Computed values

## α-quartz SiO2(0001) surface with a geminal silanol density of 9.7 nm⁻², ordered monolayer of the aminosilane C10H12F5NSi (O-H* + R-SiMe2(NMe2) → O-SiMe2R* + HNMe2, R = pentafluorophenyl), surface density 3.25 molecules per nm², 2 in each cell
BEEF-vdW on rev-vdW-DF2 geometries results
remark: not checked against measurements; includes a rearrangement of the surface
SAM formation energy per molecule vs the unfunctionalized surface and gas-phase precursor (negative if exothermic): 0.14 eV

## clean Rh(111), ordered monolayer of the carboxylic acid C12H22O2 (R-COOH → RCOO* + ½ H2, R = undec-10-enyl), surface density 4.02 molecules per nm², 1 in each cell
optB88-vdW on rev-vdW-DF2 geometries results
remark: not checked against measurements
SAM formation energy per molecule vs the unfunctionalized surface and gas-phase precursor (negative if exothermic): -2.09 eV

## bare Al(111), ordered monolayer of the thiol C11H24OS (R-SH → RS* + ½ H2, R = 11-hydroxyundecyl), 4.15 molecules per nm², 2 per cell
r²SCAN+rVV10 on rev-vdW-DF2 geometries results
remark: not checked against measurements; a thicker slab binds a little more weakly
SAM formation energy per molecule vs the unfunctionalized surface and gas-phase precursor (negative if exothermic): -2.09 eV

## uncoated rutile-phase SnO2(110), ordered monolayer of the alcohol C4H10O (R-OH → RO* + H*, R = butyl, H* on a surface anion), surface density 2.33 molecules per nm², 1 in each cell
r²SCAN+rVV10 on rev-vdW-DF2 geometries results
remark: not checked against measurements; sensitive to the slab's thickness
SAM formation energy per molecule vs the unfunctionalized surface and gas-phase precursor (negative if exothermic): -2.38 eV

## uncoated rutile-phase TiO2(110), ordered monolayer of the alcohol C4H10O (R-OH → RO* + H*, R = butyl, H* on a surface anion), surface density 3.49 molecules per nm², 2 in each cell
r²SCAN+rVV10 on rev-vdW-DF2 geometries results
remark: not checked against measurements; sensitive to the slab's thickness; protons moved, so the layer isn't quite the equation's product
SAM formation energy per molecule vs the unfunctionalized surface and gas-phase precursor (negative if exothermic): -1.64 eV

## unmodified ZrN (100) surface, ordered monolayer of the carboxylic acid C7H6O2 (R-COOH → RCOO* + ½ H2, R = phenyl), surface density 3.18 molecules per nm², 1 in each cell
r²SCAN+rVV10 on rev-vdW-DF2 geometries results
remark: not checked against measurements
SAM formation energy per molecule vs the unfunctionalized surface and gas-phase precursor (negative if exothermic): -3.45 eV
substrate work function before coating: 2.28 eV

## adsorbate-free β-phase Ga2O3(010), ordered monolayer of the phosphonic acid C12H27O3P (R-PO(OH)2 → RPO3H* + H*, R = dodecyl, H* on a surface anion), surface density 2.91 molecules per nm², 2 in each cell
rev-vdW-DF2 results
remark: not checked against measurements; the uncoated surface has a lower, rebuilt form; protons moved, so the layer isn't quite the equation's product; includes a rearrangement of the surface
SAM formation energy per molecule vs the unfunctionalized surface and gas-phase precursor (negative if exothermic): -4.62 eV
area-normalized reaction energy with respect to the uncoated substrate and the vapor (negative values favorable): -13.4 eV/nm²

## unmodified GaN (10-10) surface, ordered monolayer of the phosphonic acid C11H25O4P (R-PO(OH)2 → RPO3H* + H*, R = 11-hydroxyundecyl, H* on a surface anion), surface density 3.04 molecules per nm², 1 in each cell
r²SCAN+rVV10 on rev-vdW-DF2 geometries results
remark: not checked against measurements; protons moved, so the layer isn't quite the equation's product
SAM formation energy per molecule vs the unfunctionalized surface and gas-phase precursor (negative if exothermic): -6.47 eV

## unmodified RuO2 (110) surface, ordered monolayer of the sulfonic acid C8H18O3S (R-SO3H → RSO3* + H*, R = octyl, H* on a surface anion), surface density 3.4 molecules per nm², 2 in each cell
BEEF-vdW on rev-vdW-DF2 geometries results
remark: not checked against measurements; r2SCAN+rVV10's magnetism here may be an artefact; without spin, though the layer may be magnetic
SAM formation energy per molecule vs the unfunctionalized surface and gas-phase precursor (negative if exothermic): -2.51 eV

## unmodified NiAl (110) surface, ordered monolayer of the thiol C18H38S (R-SH → RS* + ½ H2, R = octadecyl), surface density 3.46 molecules per nm², 2 in each cell
optB88-vdW on rev-vdW-DF2 geometries results
remark: not checked against measurements
SAM formation energy per molecule vs the unfunctionalized surface and gas-phase precursor (negative if exothermic): -3.19 eV

## clean Ni(111), ordered monolayer of the carboxylic acid C3H6O2 (R-COOH → RCOO* + ½ H2, R = ethyl), surface density 3.85 molecules per nm², 1 in each cell
r²SCAN+rVV10 on rev-vdW-DF2 geometries results
remark: not checked against measurements
SAM formation energy per molecule vs the unfunctionalized surface and gas-phase precursor (negative if exothermic): -1.30 eV
substrate work function before coating: 5.01 eV

## bare TiN(100), ordered monolayer of the phosphonic acid C11H23O3P (R-PO(OH)2 → RPO3H* + ½ H2, R = undec-10-enyl), 4.48 molecules per nm², 2 per cell
optB88-vdW on rev-vdW-DF2 geometries results
remark: not checked against measurements
SAM formation energy per molecule vs the unfunctionalized surface and gas-phase precursor (negative if exothermic): -4.38 eV

## clean Pt(111), ordered monolayer of the amine C6H7N (R-NH2 → RNH2*, R = phenyl), surface density 4.28 molecules per nm², 2 in each cell
optB88-vdW on rev-vdW-DF2 geometries results
remark: not checked against measurements; not every molecule is bonded to the surface
SAM formation energy per molecule vs the unfunctionalized surface and gas-phase precursor (negative if exothermic): -1.33 eV

## unmodified MgO (100) surface, ordered monolayer of the alcohol C10H5F17O (R-OH → RO* + H*, R = 1H,1H,2H,2H-perfluorodecyl, H* on a surface anion), surface density 3.79 molecules per nm², 2 in each cell
rev-vdW-DF2 results
remark: not checked against measurements; protons moved, so the layer isn't quite the equation's product
SAM formation energy per molecule vs the unfunctionalized surface and gas-phase precursor (negative if exothermic): -1.40 eV
area-normalized reaction energy with respect to the uncoated substrate and the vapor (negative values favorable): -5.3 eV/nm²

## unmodified TiC (100) surface, ordered monolayer of the phosphonic acid C12H27O3P (R-PO(OH)2 → RPO3H* + ½ H2, R = dodecyl), surface density 3.57 molecules per nm², 1 in each cell
optB88-vdW on rev-vdW-DF2 geometries results
remark: not checked against measurements
SAM formation energy per molecule vs the unfunctionalized surface and gas-phase precursor (negative if exothermic): -3.33 eV

## clean Mo(110), ordered monolayer of the carboxylic acid C12H25NO2 (R-COOH → RCOO* + ½ H2, R = 11-aminoundecyl), surface density 4.77 molecules per nm², 1 in each cell
BEEF-vdW on rev-vdW-DF2 geometries results
remark: not checked against measurements; a carboxylate has bent over, and binds through its carbon too
SAM formation energy per molecule vs the unfunctionalized surface and gas-phase precursor (negative if exothermic): -2.46 eV

## 4H-SiC(0001), with one OH on each top Si atom, ordered monolayer of the silanetriol C10H7F17O3Si (O-H* + R-Si(OH)3 → O-Si(OH)2R* + H2O, R = 1H,1H,2H,2H-perfluorodecyl), 3.05 molecules per nm², 1 per cell
rev-vdW-DF2 results
remark: not checked against measurements; on the hexagonally stacked one of this polytype's two terraces; the silanes aren't cross-linked; the reference surface relaxed to a lower form
SAM formation energy per molecule vs the unfunctionalized surface and gas-phase precursor (negative if exothermic): -1.17 eV
area-normalized reaction energy with respect to the uncoated substrate and the vapor (negative values favorable): -3.6 eV/nm²

## clean Cu(100), ordered monolayer of the carboxylic acid C12H25NO2 (R-COOH → RCOO* + ½ H2, R = 11-aminoundecyl), surface density 4.51 molecules per nm², 2 in each cell
rev-vdW-DF2 results
remark: not checked against measurements
SAM formation energy per molecule vs the unfunctionalized surface and gas-phase precursor (negative if exothermic): -1.88 eV
area-normalized reaction energy with respect to the uncoated substrate and the vapor (negative values favorable): -8.5 eV/nm²
substrate work function before coating: 4.81 eV

## clean Ag(111), ordered monolayer of the phosphonic acid C4H11O3P (R-PO(OH)2 → RPO3* + H2, R = butyl), surface density 4.63 molecules per nm², 1 in each cell
optB88-vdW on rev-vdW-DF2 geometries results
remark: not checked against measurements
SAM formation energy per molecule vs the unfunctionalized surface and gas-phase precursor (negative if exothermic): -0.14 eV

## bare wurtzite ZnO(10-10), ordered monolayer of the thiol C12H10S (R-SH → RS* + H*, R = biphenyl-4-yl, H* on a surface anion), 2.39 molecules per nm², 2 per cell
rev-vdW-DF2 results
remark: not checked against measurements
SAM formation energy per molecule vs the unfunctionalized surface and gas-phase precursor (negative if exothermic): -2.59 eV
area-normalized reaction energy with respect to the uncoated substrate and the vapor (negative values favorable): -6.2 eV/nm²

## unmodified RuAl (110) surface, ordered monolayer of the alcohol C12H26O (R-OH → RO* + ½ H2, R = dodecyl), surface density 3.19 molecules per nm², 2 in each cell
BEEF-vdW on rev-vdW-DF2 geometries results
remark: not checked against measurements; r2SCAN+rVV10's magnetism here may be an artefact
SAM formation energy per molecule vs the unfunctionalized surface and gas-phase precursor (negative if exothermic): -1.50 eV
substrate work function before coating: 4.91 eV

## bare tetragonal SrTiO3(001), SrO-ended, ordered monolayer of the thiol C10H5F17S (R-SH → RS* + H*, R = 1H,1H,2H,2H-perfluorodecyl, H* on a surface anion), 1.65 molecules per nm², 1 per cell
r²SCAN+rVV10 on rev-vdW-DF2 geometries results
remark: not checked against measurements
SAM formation energy per molecule vs the unfunctionalized surface and gas-phase precursor (negative if exothermic): -2.64 eV

## clean Ti(0001), ordered monolayer of the amine C6H7N (R-NH2 → RNH2*, R = phenyl), surface density 3.37 molecules per nm², 1 in each cell
BEEF-vdW on rev-vdW-DF2 geometries results
remark: not checked against measurements; r2SCAN+rVV10's magnetism here may be an artefact; a ring has leant over, and binds through its carbons; without spin, though the layer may be magnetic
SAM formation energy per molecule vs the unfunctionalized surface and gas-phase precursor (negative if exothermic): -1.88 eV

## bare Ir(111), ordered monolayer of the amine C8H19N (R-NH2 → RNH2*, R = octyl), 5.24 molecules per nm², 1 per cell
BEEF-vdW on rev-vdW-DF2 geometries results
remark: not checked against measurements; a thicker slab probably binds a little more strongly
SAM formation energy per molecule vs the unfunctionalized surface and gas-phase precursor (negative if exothermic): -1.08 eV

## uncoated rutile-phase GeO2(110), ordered monolayer of the phosphonic acid C6H7O3P (R-PO(OH)2 → RPO3H* + H*, R = phenyl, H* on a surface anion), surface density 4.2 molecules per nm², 3 in each cell
BEEF-vdW on rev-vdW-DF2 geometries results
remark: not checked against measurements; sensitive to the slab's thickness; not every molecule is bonded to the surface; protons moved, so the layer isn't quite the equation's product
SAM formation energy per molecule vs the unfunctionalized surface and gas-phase precursor (negative if exothermic): -1.84 eV

## H-terminated Ge(111) (one H per surface Ge atom), ordered monolayer of the alkyne C8H6 (Ge-H* + R-C≡CH → Ge-CH=CHR*, R = phenyl), surface density 4.81 molecules per nm², 2 in each cell
optB88-vdW on rev-vdW-DF2 geometries results
remark: not checked against measurements
SAM formation energy per molecule vs the unfunctionalized surface and gas-phase precursor (negative if exothermic): -2.37 eV

## clean Nb(110), ordered monolayer of the carboxylic acid C7H6O2 (R-COOH → RCOO* + ½ H2, R = phenyl), surface density 3.72 molecules per nm², 2 in each cell
optB88-vdW on rev-vdW-DF2 geometries results
remark: not checked against measurements; a carboxylate has bent over, and binds through its carbon too
SAM formation energy per molecule vs the unfunctionalized surface and gas-phase precursor (negative if exothermic): -3.57 eV

## clean Re(0001), ordered monolayer of the amine C4H11N (R-NH2 → RNH2*, R = butyl), surface density 3.81 molecules per nm², 1 in each cell
rev-vdW-DF2 results
remark: not checked against measurements
SAM formation energy per molecule vs the unfunctionalized surface and gas-phase precursor (negative if exothermic): -1.34 eV
area-normalized reaction energy with respect to the uncoated substrate and the vapor (negative values favorable): -5.1 eV/nm²
substrate work function before coating: 5.29 eV

## unmodified AlN (10-10) surface, ordered monolayer of the thiol C10H5F17S (R-SH → RS* + H*, R = 1H,1H,2H,2H-perfluorodecyl, H* on a surface anion), surface density 2.16 molecules per nm², 1 in each cell
rev-vdW-DF2 results
remark: not checked against measurements
SAM formation energy per molecule vs the unfunctionalized surface and gas-phase precursor (negative if exothermic): -3.78 eV
area-normalized reaction energy with respect to the uncoated substrate and the vapor (negative values favorable): -8.2 eV/nm²

## bare hexagonal La2O3(0001), ordered monolayer of the amine C4H11N (R-NH2 → RNH2*, R = butyl), 4.99 molecules per nm², 2 per cell
BEEF-vdW on rev-vdW-DF2 geometries results
remark: not checked against measurements
SAM formation energy per molecule vs the unfunctionalized surface and gas-phase precursor (negative if exothermic): -0.38 eV

## bare Au(111), ordered monolayer of the carboxylic acid C11H5F17O2 (R-COOH → RCOO* + ½ H2, R = 1H,1H,2H,2H-perfluorodecyl), 2.29 molecules per nm², 1 per cell
BEEF-vdW on rev-vdW-DF2 geometries results
remark: not checked against measurements; without the herringbone reconstruction
SAM formation energy per molecule vs the unfunctionalized surface and gas-phase precursor (negative if exothermic): -0.27 eV
substrate work function before coating: 5.38 eV

## bare WC(0001), ending in W, ordered monolayer of the phosphonic acid C10H6F17O3P (R-PO(OH)2 → RPO3H* + ½ H2, R = 1H,1H,2H,2H-perfluorodecyl), 2.73 molecules per nm², 1 per cell
rev-vdW-DF2 results
remark: not checked against measurements
SAM formation energy per molecule vs the unfunctionalized surface and gas-phase precursor (negative if exothermic): -3.24 eV
area-normalized reaction energy with respect to the uncoated substrate and the vapor (negative values favorable): -8.8 eV/nm²
substrate work function before coating: 5.11 eV